Relaxed structures from a DFT study of CH2C(O)CCHC adsorbed on Ir(100)

They can include metastable forms and reference structures, such as a clean host or a free molecule. Learned potentials proposed many of the starting structures, and made any amorphous part.

A slab (C5H3Ir80O), relaxed in rev-vdW-DF2 with the first 48 atoms held:
89
Lattice="10.9144 0 0 0 10.9144 0 0 0 25" pbc="T T F"
Ir 0 0 6
Ir 2.729 0 6
Ir 5.457 0 6
Ir 8.186 0 6
Ir 0 2.729 6
Ir 2.729 2.729 6
Ir 5.457 2.729 6
Ir 8.186 2.729 6
Ir 0 5.457 6
Ir 2.729 5.457 6
Ir 5.457 5.457 6
Ir 8.186 5.457 6
Ir 0 8.186 6
Ir 2.729 8.186 6
Ir 5.457 8.186 6
Ir 8.186 8.186 6
Ir 1.364 1.364 7.929
Ir 4.093 1.364 7.929
Ir 6.822 1.364 7.929
Ir 9.55 1.364 7.929
Ir 1.364 4.093 7.929
Ir 4.093 4.093 7.929
Ir 6.822 4.093 7.929
Ir 9.55 4.093 7.929
Ir 1.364 6.822 7.929
Ir 4.093 6.822 7.929
Ir 6.822 6.822 7.929
Ir 9.55 6.822 7.929
Ir 1.364 9.55 7.929
Ir 4.093 9.55 7.929
Ir 6.822 9.55 7.929
Ir 9.55 9.55 7.929
Ir 0 0 9.859
Ir 2.729 0 9.859
Ir 5.457 0 9.859
Ir 8.186 0 9.859
Ir 0 2.729 9.859
Ir 2.729 2.729 9.859
Ir 5.457 2.729 9.859
Ir 8.186 2.729 9.859
Ir 0 5.457 9.859
Ir 2.729 5.457 9.859
Ir 5.457 5.457 9.859
Ir 8.186 5.457 9.859
Ir 0 8.186 9.859
Ir 2.729 8.186 9.859
Ir 5.457 8.186 9.859
Ir 8.186 8.186 9.859
Ir 4.117 1.348 11.783
Ir 1.367 1.361 11.809
Ir 6.832 1.373 11.809
Ir 9.554 1.375 11.816
Ir 1.364 4.104 11.805
Ir 4.099 4.076 11.806
Ir 6.826 4.086 11.819
Ir 9.553 4.08 11.826
Ir 1.356 6.845 11.828
Ir 4.07 6.813 11.841
Ir 6.808 6.817 11.808
Ir 9.536 6.841 11.799
Ir 4.081 9.532 11.83
Ir 6.82 9.556 11.801
Ir 9.56 9.559 11.822
Ir 1.369 9.546 11.853
Ir 2.747 0.02 13.63
Ir 5.47 0 13.633
Ir 8.185 0.011 13.634
Ir 10.911 0.04 13.642
Ir 5.467 2.712 13.636
Ir 8.2 2.728 13.645
Ir 5.455 5.45 13.636
Ir 8.168 5.466 13.627
Ir 5.482 8.186 13.634
Ir 8.155 8.196 13.624
Ir 2.777 2.674 13.718
Ir 10.806 5.527 13.667
Ir 2.789 8.218 13.73
Ir 10.834 8.243 13.732
Ir 0.039 2.808 13.784
Ir 2.762 5.438 13.756
C 1.5 3.533 14.918
C 1.17 5.916 15.177
C 1.852 4.748 15.65
C 1.25 7.339 15.625
O 2.425 7.919 15.748
C 0.038 8.075 15.883
H 10.089 7.499 16.228
H 0.176 9.049 16.359
H 2.513 4.717 16.522

A slab (C5H3Ir80O), relaxed in rev-vdW-DF2 with the first 48 atoms held:
89
Lattice="10.9144 0 0 0 10.9144 0 0 0 25" pbc="T T F"
Ir 0 0 6
Ir 2.729 0 6
Ir 5.457 0 6
Ir 8.186 0 6
Ir 0 2.729 6
Ir 2.729 2.729 6
Ir 5.457 2.729 6
Ir 8.186 2.729 6
Ir 0 5.457 6
Ir 2.729 5.457 6
Ir 5.457 5.457 6
Ir 8.186 5.457 6
Ir 0 8.186 6
Ir 2.729 8.186 6
Ir 5.457 8.186 6
Ir 8.186 8.186 6
Ir 1.364 1.364 7.929
Ir 4.093 1.364 7.929
Ir 6.822 1.364 7.929
Ir 9.55 1.364 7.929
Ir 1.364 4.093 7.929
Ir 4.093 4.093 7.929
Ir 6.822 4.093 7.929
Ir 9.55 4.093 7.929
Ir 1.364 6.822 7.929
Ir 4.093 6.822 7.929
Ir 6.822 6.822 7.929
Ir 9.55 6.822 7.929
Ir 1.364 9.55 7.929
Ir 4.093 9.55 7.929
Ir 6.822 9.55 7.929
Ir 9.55 9.55 7.929
Ir 0 0 9.859
Ir 2.729 0 9.859
Ir 5.457 0 9.859
Ir 8.186 0 9.859
Ir 0 2.729 9.859
Ir 2.729 2.729 9.859
Ir 5.457 2.729 9.859
Ir 8.186 2.729 9.859
Ir 0 5.457 9.859
Ir 2.729 5.457 9.859
Ir 5.457 5.457 9.859
Ir 8.186 5.457 9.859
Ir 0 8.186 9.859
Ir 2.729 8.186 9.859
Ir 5.457 8.186 9.859
Ir 8.186 8.186 9.859
Ir 1.366 1.37 11.811
Ir 4.097 1.361 11.808
Ir 6.847 1.35 11.782
Ir 9.56 1.371 11.811
Ir 1.374 4.087 11.837
Ir 4.097 4.106 11.827
Ir 6.82 4.08 11.827
Ir 9.553 4.09 11.825
Ir 1.357 6.839 11.811
Ir 4.086 6.838 11.83
Ir 6.802 6.795 11.834
Ir 9.54 6.815 11.816
Ir 6.825 9.544 11.801
Ir 1.363 9.561 11.821
Ir 4.086 9.559 11.823
Ir 9.551 9.551 11.808
Ir -0.001 0.007 13.634
Ir 2.725 0.024 13.638
Ir 0.013 2.725 13.644
Ir 8.194 2.712 13.637
Ir 8.186 5.452 13.646
Ir 10.904 5.468 13.634
Ir 5.482 8.221 13.628
Ir 8.187 8.188 13.634
Ir 10.893 8.194 13.63
Ir 5.476 10.91 13.622
Ir 8.193 10.91 13.632
Ir 5.516 2.668 13.718
Ir 2.65 5.519 13.687
Ir 2.718 8.228 13.689
Ir 2.741 2.768 13.776
Ir 5.482 5.513 13.804
C 4.189 3.353 14.948
C 3.881 5.727 15.288
C 4.558 4.536 15.683
C 2.916 8.035 15.782
C 3.933 6.981 16.132
H 1.926 7.69 16.13
H 3.17 8.985 16.269
H 5.212 4.493 16.562
O 4.716 7.087 17.061

A slab (C5H3Ir80O), relaxed in rev-vdW-DF2 with the first 48 atoms held:
89
Lattice="10.9144 0 0 0 10.9144 0 0 0 25" pbc="T T F"
Ir 0 0 6
Ir 2.729 0 6
Ir 5.457 0 6
Ir 8.186 0 6
Ir 0 2.729 6
Ir 2.729 2.729 6
Ir 5.457 2.729 6
Ir 8.186 2.729 6
Ir 0 5.457 6
Ir 2.729 5.457 6
Ir 5.457 5.457 6
Ir 8.186 5.457 6
Ir 0 8.186 6
Ir 2.729 8.186 6
Ir 5.457 8.186 6
Ir 8.186 8.186 6
Ir 1.364 1.364 7.929
Ir 4.093 1.364 7.929
Ir 6.822 1.364 7.929
Ir 9.55 1.364 7.929
Ir 1.364 4.093 7.929
Ir 4.093 4.093 7.929
Ir 6.822 4.093 7.929
Ir 9.55 4.093 7.929
Ir 1.364 6.822 7.929
Ir 4.093 6.822 7.929
Ir 6.822 6.822 7.929
Ir 9.55 6.822 7.929
Ir 1.364 9.55 7.929
Ir 4.093 9.55 7.929
Ir 6.822 9.55 7.929
Ir 9.55 9.55 7.929
Ir 0 0 9.859
Ir 2.729 0 9.859
Ir 5.457 0 9.859
Ir 8.186 0 9.859
Ir 0 2.729 9.859
Ir 2.729 2.729 9.859
Ir 5.457 2.729 9.859
Ir 8.186 2.729 9.859
Ir 0 5.457 9.859
Ir 2.729 5.457 9.859
Ir 5.457 5.457 9.859
Ir 8.186 5.457 9.859
Ir 0 8.186 9.859
Ir 2.729 8.186 9.859
Ir 5.457 8.186 9.859
Ir 8.186 8.186 9.859
Ir 1.359 1.367 11.812
Ir 4.095 1.363 11.811
Ir 6.823 1.35 11.814
Ir 9.546 1.373 11.818
Ir 1.358 4.093 11.815
Ir 4.097 4.082 11.817
Ir 6.82 4.086 11.825
Ir 9.53 4.109 11.841
Ir 1.373 6.822 11.821
Ir 4.109 6.82 11.838
Ir 6.823 6.82 11.828
Ir 9.553 6.83 11.823
Ir 1.367 9.547 11.811
Ir 4.083 9.547 11.796
Ir 6.818 9.553 11.806
Ir 9.565 9.557 11.795
Ir 0.003 0.003 13.635
Ir 2.708 2.721 13.632
Ir 10.907 2.726 13.64
Ir 2.728 5.449 13.637
Ir 0.021 5.463 13.641
Ir 0.012 8.197 13.635
Ir 2.739 8.191 13.637
Ir 2.725 10.912 13.633
Ir 5.441 10.893 13.622
Ir 8.194 10.909 13.623
Ir 5.391 2.685 13.695
Ir 8.192 2.698 13.703
Ir 5.403 5.41 13.713
Ir 8.264 5.436 13.739
Ir 8.246 8.233 13.727
Ir 5.419 8.184 13.77
C 6.837 7.739 14.982
C 6.765 5.33 15.257
C 6.939 2.787 15.414
H 5.716 2.657 15.451
C 7.289 6.588 15.693
H 7.195 1.952 16.083
C 7.151 4.123 16.077
H 7.942 6.655 16.571
O 7.653 4.219 17.184

A slab (C5H3Ir80O), relaxed in rev-vdW-DF2 with the first 48 atoms held:
89
Lattice="10.9144 0 0 0 10.9144 0 0 0 25" pbc="T T F"
Ir 0 0 6
Ir 2.729 0 6
Ir 5.457 0 6
Ir 8.186 0 6
Ir 0 2.729 6
Ir 2.729 2.729 6
Ir 5.457 2.729 6
Ir 8.186 2.729 6
Ir 0 5.457 6
Ir 2.729 5.457 6
Ir 5.457 5.457 6
Ir 8.186 5.457 6
Ir 0 8.186 6
Ir 2.729 8.186 6
Ir 5.457 8.186 6
Ir 8.186 8.186 6
Ir 1.364 1.364 7.929
Ir 4.093 1.364 7.929
Ir 6.822 1.364 7.929
Ir 9.55 1.364 7.929
Ir 1.364 4.093 7.929
Ir 4.093 4.093 7.929
Ir 6.822 4.093 7.929
Ir 9.55 4.093 7.929
Ir 1.364 6.822 7.929
Ir 4.093 6.822 7.929
Ir 6.822 6.822 7.929
Ir 9.55 6.822 7.929
Ir 1.364 9.55 7.929
Ir 4.093 9.55 7.929
Ir 6.822 9.55 7.929
Ir 9.55 9.55 7.929
Ir 0 0 9.859
Ir 2.729 0 9.859
Ir 5.457 0 9.859
Ir 8.186 0 9.859
Ir 0 2.729 9.859
Ir 2.729 2.729 9.859
Ir 5.457 2.729 9.859
Ir 8.186 2.729 9.859
Ir 0 5.457 9.859
Ir 2.729 5.457 9.859
Ir 5.457 5.457 9.859
Ir 8.186 5.457 9.859
Ir 0 8.186 9.859
Ir 2.729 8.186 9.859
Ir 5.457 8.186 9.859
Ir 8.186 8.186 9.859
Ir 4.098 1.349 11.816
Ir 1.368 1.379 11.813
Ir 6.82 1.356 11.814
Ir 9.548 1.368 11.812
Ir 4.102 4.082 11.829
Ir 6.826 4.077 11.811
Ir 9.561 4.095 11.818
Ir 1.359 6.829 11.822
Ir 4.086 6.815 11.827
Ir 6.807 6.823 11.834
Ir 9.542 6.822 11.825
Ir 6.824 9.543 11.8
Ir 9.538 9.546 11.811
Ir 1.336 9.565 11.78
Ir 4.089 9.552 11.802
Ir 1.395 4.111 11.853
Ir 10.904 0.002 13.633
Ir 8.186 2.72 13.635
Ir 10.9 2.725 13.639
Ir 8.194 5.448 13.634
Ir 10.908 5.465 13.647
Ir 8.169 8.191 13.64
Ir 10.903 8.202 13.633
Ir 2.709 10.899 13.613
Ir 5.466 10.888 13.628
Ir 8.183 10.91 13.634
Ir 2.678 2.685 13.703
Ir 5.487 2.685 13.696
Ir 5.537 5.41 13.686
Ir 2.665 8.242 13.714
Ir 2.688 5.429 13.8
Ir 5.461 8.167 13.771
C 4.021 7.646 14.961
C 4.25 5.26 15.263
H 3.067 2.55 15.445
C 4.285 2.731 15.422
C 3.637 6.468 15.695
H 4.536 1.889 16.085
C 4.423 4.057 16.128
H 3.009 6.531 16.591
O 4.713 4.143 17.308

A slab (C5H3Ir80O), relaxed in rev-vdW-DF2 with the first 48 atoms held:
89
Lattice="10.9144 0 0 0 10.9144 0 0 0 25" pbc="T T F"
Ir 0 0 6
Ir 2.729 0 6
Ir 5.457 0 6
Ir 8.186 0 6
Ir 0 2.729 6
Ir 2.729 2.729 6
Ir 5.457 2.729 6
Ir 8.186 2.729 6
Ir 0 5.457 6
Ir 2.729 5.457 6
Ir 5.457 5.457 6
Ir 8.186 5.457 6
Ir 0 8.186 6
Ir 2.729 8.186 6
Ir 5.457 8.186 6
Ir 8.186 8.186 6
Ir 1.364 1.364 7.929
Ir 4.093 1.364 7.929
Ir 6.822 1.364 7.929
Ir 9.55 1.364 7.929
Ir 1.364 4.093 7.929
Ir 4.093 4.093 7.929
Ir 6.822 4.093 7.929
Ir 9.55 4.093 7.929
Ir 1.364 6.822 7.929
Ir 4.093 6.822 7.929
Ir 6.822 6.822 7.929
Ir 9.55 6.822 7.929
Ir 1.364 9.55 7.929
Ir 4.093 9.55 7.929
Ir 6.822 9.55 7.929
Ir 9.55 9.55 7.929
Ir 0 0 9.859
Ir 2.729 0 9.859
Ir 5.457 0 9.859
Ir 8.186 0 9.859
Ir 0 2.729 9.859
Ir 2.729 2.729 9.859
Ir 5.457 2.729 9.859
Ir 8.186 2.729 9.859
Ir 0 5.457 9.859
Ir 2.729 5.457 9.859
Ir 5.457 5.457 9.859
Ir 8.186 5.457 9.859
Ir 0 8.186 9.859
Ir 2.729 8.186 9.859
Ir 5.457 8.186 9.859
Ir 8.186 8.186 9.859
Ir 1.359 1.37 11.814
Ir 4.089 1.363 11.808
Ir 6.819 1.365 11.799
Ir 9.557 1.376 11.815
Ir 1.354 4.092 11.838
Ir 4.094 4.09 11.831
Ir 6.813 4.097 11.815
Ir 9.559 4.1 11.848
Ir 1.358 6.801 11.835
Ir 4.087 6.828 11.815
Ir 6.81 6.819 11.809
Ir 9.558 6.808 11.828
Ir 1.361 9.549 11.8
Ir 6.818 9.542 11.8
Ir 9.543 9.546 11.8
Ir 4.092 9.55 11.807
Ir 2.729 0.004 13.631
Ir 5.465 2.684 13.639
Ir 8.165 2.716 13.63
Ir 8.161 5.458 13.633
Ir 2.72 8.218 13.626
Ir 5.462 8.212 13.634
Ir 8.182 8.196 13.633
Ir 10.907 8.217 13.634
Ir 5.46 10.911 13.626
Ir 8.175 10.909 13.627
Ir 10.907 10.885 13.62
Ir 10.875 2.64 13.746
Ir 2.732 2.667 13.708
Ir 10.863 5.522 13.731
Ir 5.554 5.455 13.789
Ir 2.654 5.559 13.793
C 4.279 5.188 15.095
C 2.238 3.929 15.216
C 0.786 3.898 15.609
O 0.16 5.059 15.736
C 3.118 4.898 15.834
C 0.119 2.661 15.899
H 0.737 1.821 16.225
H 10.053 2.747 16.373
H 2.831 5.468 16.725
